DFT results

r2SCAN on r2SCAN+rVV10 geometries predicts that a Si atom (bonded to 4 F, and to O of the surface) of intact adsorbed SiF4 on amorphous InGaZnO4 surface at a coverage of 6.9 OH per nm² (surface coverage 0.86 nm⁻²) (remark: one small patch, and a learned potential made the glass; the surface is metastable, as it has a lower form; a bond of the surface opens) has a Bader charge of Si (ground state) of 3.26 e, a Bader charge of Si (with the core hole, counting its charge) of 3.51 e and an adsorbate's gain of Bader electrons with the core hole (which overstates the charge transfer) of 0.31.